tetragonal Mo3B2(201)/cubic Y3Al5O12(110) interface
functional: r2SCAN+rVV10
remark: this method failed a lab check: work of separation
work of separation: 1.85 J/m²

Lu4Hf3O12 (P-1), Nb on Hf's site, site 1a at 0 0 0
functional: r2SCAN with HSE06 band edges
unpaired electrons (charge -2): 1

La6RuIr2Br3 (lanthanum ruthenium iridium bromide) (#12)
functional: r2SCAN+rVV10
quadrupole coupling size (Ir): 398 MHz
highest NQR line (Ir): 200 MHz

InP (indium phosphide), O substitutional on P
functional: HSE06
transition level above valence band (+1/0): 1.08 eV
transition level below conduction band (+1/0): 0.34 eV
transition level above valence band (0/-1): 1.41 eV
transition level below conduction band (0/-1): 0.00 eV

CaZrV2O8 (calcium zirconium vanadium oxide) (#119), vanadium antisite on the Zr site
functional: DD-RSH-CAM
transition level above valence band (+1/0): 1.03 eV
transition level above valence band (0/-1): 2.11 eV

Mg2ZnN2 (magnesium zinc nitride) (#139), Zn antisite on the N site
functional: r2SCAN with HSE06 band edges
remark: further charges may be stable
transition level below conduction band (+2/+1): 0.27 eV
transition level above valence band (+1/0): 1.29 eV

NiIrTe6 (R-3)
functional: r2SCAN
field gradient Vzz (Ir): -2.21 ×10²¹ V/m²
field gradient's asymmetry (Ir): 0.00

intermetallic SrCu3Au2 (#191)
functional: r2SCAN
field gradient Vzz (Au): -23.3 ×10²¹ V/m²
field gradient's asymmetry (Au): 0.00
quadrupole coupling size (Au): 308 MHz
highest NQR line (Au): 154 MHz

InxGa1−xN (x = 0.0625)/InxAl1−xN (x = 0.3125) heterojunction, pseudomorphic on ZnO(10−10)
functional: HSE06 with spin–orbit coupling
remark: this method failed a lab check: barrier for holes
hole barrier from the first layer into the second: 0.288 eV

intermetallic Pd2AuBi2 (#12)
functional: r2SCAN
field gradient Vzz (Au): 18.5 ×10²¹ V/m²
field gradient's asymmetry (Au): 0.89
quadrupole coupling size (Au): 245 MHz
highest NQR line (Au): 138 MHz

GaCuOS (#14)
functional: GW (G₀W₀@r2SCAN)
calculated band gap: 1.5 eV

alpha-AlCaF5, Ti substitutional on Al, in the growth that favours it most
functional: r2SCAN with HSE06 band edges
formation energy with Fermi level in mid gap: -0.04 eV

Cs3UPu2S6 (C2/m)
functional: r2SCAN+rVV10
calculated least direct gap: 0.17 eV

W2BaTeO9 (#4), Te antisite on the W site, site 2a at 0.28 0.52 0.26
functional: r2SCAN with HSE06 band edges
transition level above valence band (+1/0): 1.35 eV
transition level below conduction band (+1/0): 3.26 eV
transition level above valence band (0/-2): 3.19 eV
transition level below conduction band (0/-2): 1.42 eV

rhombohedral AlLaO3 (#167), N-Sr pair (N_O–Sr_La)
functional: HSE06
remark: N_O–Sr_La(+6) may not be converged
binding energy (positive if they attract) (Fermi level at the valence band's top): 1.28 eV

CoMnP2O7 (P1)
functional: r2SCAN+U
rms displacement at 298 K (Co, a): 0.082 Å
rms displacement at 298 K (Co, b): 0.077 Å
rms displacement at 298 K (Co, c): 0.074 Å
rms displacement at 298 K (Mn, a): 0.106 Å
rms displacement at 298 K (Mn, b): 0.083 Å
rms displacement at 298 K (Mn, c): 0.087 Å